charge-compensated Y-doped tetragonal Hf0.5Zr0.5O2 (P42/nmc) with Y on 6.25% of cation sites and vacancies on 1.56% of O sites (clamped to the polar phase's (001) plane at +3% biaxial strain, in its own lowest orientation, one quasi-random Hf15Zr15Y2O63 cell) was studied in r2SCAN+rVV10 (remark: not checked against measurements; the tetragonal cell is distorted, and is tetragonal only on average), where its smallest of the three pseudocubic lattice parameters equals 5.068 Å, its intermediate edge length of the pseudocubic cell equals 5.207 Å and its longest pseudocubic lattice constant equals 5.420 Å.

tetragonal (P42/nmc) HfO2 with Sc on 6.25% of the cation sites and compensating vacancies on 1.56% of the O sites (clamped to the polar phase's (001) plane at -2% biaxial strain, in its own lowest orientation, one quasi-random Hf30Sc2O63 cell) was studied in PBEsol (remark: not checked against measurements), where its smallest of the three pseudocubic lattice parameters equals 4.917 Å, its intermediate edge length of the pseudocubic cell equals 5.083 Å and its longest pseudocubic lattice constant equals 5.117 Å.

Within PBEsol, monoclinic (P21/c) ZrO2 with Ba on 9.38% of the cation sites and compensating vacancies on 4.69% of the O sites (stress-free, one quasi-random Zr29Ba3O61 cell) (remark: not checked against measurements) is found to have a smallest of the three pseudocubic lattice parameters of 5.155 Å, an intermediate edge length of the pseudocubic cell of 5.282 Å and a longest pseudocubic lattice constant of 5.337 Å.

monoclinic (P21/c) HfO2 with Y on 6.25% of the cation sites, Si on 3.12% of the cation sites and compensating vacancies on 1.56% of the O sites (stress-free, one quasi-random Hf29Y2SiO63 cell) was studied in r2SCAN (remark: not checked against measurements), where its smallest of the three pseudocubic lattice parameters equals 5.139 Å, its intermediate edge length of the pseudocubic cell equals 5.177 Å and its longest pseudocubic lattice constant equals 5.332 Å.

antipolar orthorhombic (Pbca) Hf0.5Zr0.5O2 with Ge on 3.12% of the cation sites and uncompensated vacancies on 1.56% of the O sites (stress-free, one quasi-random Zr16Hf15GeO63 cell) was studied in r2SCAN (remark: not checked against measurements), where its smallest of the three pseudocubic lattice parameters equals 5.022 Å, its intermediate edge length of the pseudocubic cell equals 5.095 Å and its longest pseudocubic lattice constant equals 5.259 Å.

charge-compensated Sc-doped tetragonal ZrO2 (P42/nmc) with Sc on 6.25% of cation sites and vacancies on 1.56% of O sites (clamped to the polar phase's (111) plane at +1% biaxial strain, in its own lowest orientation, one quasi-random Zr30Sc2O63 cell) was studied in LDA (remark: not checked against measurements), where its smallest of the three pseudocubic lattice parameters equals 5.049 Å, its intermediate edge length of the pseudocubic cell equals 5.053 Å and its longest pseudocubic lattice constant equals 5.130 Å.

Within LDA, antipolar orthorhombic (Pbca) ZrO2 doped with 6.25 cat.% Fe, charge-compensated by oxygen vacancies on 1.56% of the O sites (stress-free, one quasi-random Zr30Fe2O63 cell) (remark: not checked against measurements) is found to have a smallest of the three pseudocubic lattice parameters of 4.980 Å, an intermediate edge length of the pseudocubic cell of 5.032 Å and a longest pseudocubic lattice constant of 5.190 Å.

Within PBEsol, antipolar orthorhombic (Pbca) ZrO2 doped with 6.25 cat.% Nd, charge-compensated by oxygen vacancies on 1.56% of the O sites (stress-free, one quasi-random Zr30Nd2O63 cell) (remark: not checked against measurements) is found to have a smallest of the three pseudocubic lattice parameters of 5.048 Å, an intermediate edge length of the pseudocubic cell of 5.110 Å and a longest pseudocubic lattice constant of 5.269 Å.